Calculated properties

## scandium-doped R3m InGaZnO$_4$ with a dopant concentration of 3.1×10²¹ cm⁻³ (25% of the indium sites), Ga and Zn on separate crystal planes, periodically arranged neutral dopants, cell fixed to the undoped r2SCAN one, spin-orbit interaction omitted
HSE06 on r2SCAN geometries results
remark: not checked against measurements
average energy above the valence band maximum of the Sc d level in the conduction band: 6.64 eV
lower edge of the resonant Sc d level in the CB with respect to the VBM: 6.01 eV
Sc d-level top in the CB (relative to VBM): 7.56 eV
fractional occupation of the Sc d level in the conduction band: 0.0 %
dopant (Sc) contribution to the Sc d level within the conduction band (CB): 62 %

## InAs (F-43m) with Sc on 6.25% of the In sites (1.1×10²¹ cm⁻³), periodic array of neutral dopants, at the undoped r2SCAN+rVV10 lattice, no spin-orbit coupling
TASK on r2SCAN geometries results
remark: not checked against measurements
average energy above the valence band maximum of the Sc d level in the conduction band: 3.00 eV
lower edge of the resonant Sc d level in the CB with respect to the VBM: 2.22 eV
Sc d-level top in the CB (relative to VBM): 4.36 eV
fractional occupation of the Sc d level in the conduction band: 0.0 %
dopant (Sc) contribution to the Sc d level within the conduction band (CB): 46 %